Simulation summary

Sb2Se2Te (No. 160), +3% biaxial strain in the (0001) plane, other dimensions held / PBE+D3(BJ) / E_strain 16.49 meV per atom / average in-plane stress (tensile positive) 2.999 GPa
InCoO3 (Pm-3m) / r2SCAN meta-GGA / DOS near E_F (about ±0.2 eV) 0.274 states/eV per atom / largest on-site spin moment 0.001 μB
ordered In0.5Ga0.5N (No. 156), P3m1 order with 12% unlike pairs / GFN1-xTB (tight binding) / ΔE relative to the P3m1 ordered structure (25% unlike pairs) 16.74 meV per atom
BaSrTi2O6 (BST50) (No. 107), -1.2% biaxial strain in the (001) plane / MACE-MPA-0 (machine-learned potential) / V/N 12.8 Å³/atom
HfPbO2F2 (No. 160) / HSE06@PBE / theoretical bandgap energy 4.60 eV
cubic indium nitride, -1.5% uniaxial strain along [110] / DFT (PBE) / lowest Γ-point phonon frequency excluding acoustic modes (imaginary reported as negative) 436.4 1/cm
NiCoB2 (Pmn21) / MACE-MPA-0 (machine-learned potential) / Voigt–Reuss–Hill shear modulus 109.3 GPa / Hill Young's modulus E_H 288.1 GPa
CoYS3 (No. 221) / PET-OMat-S (machine-learned potential) / bulk elastic modulus 90 GPa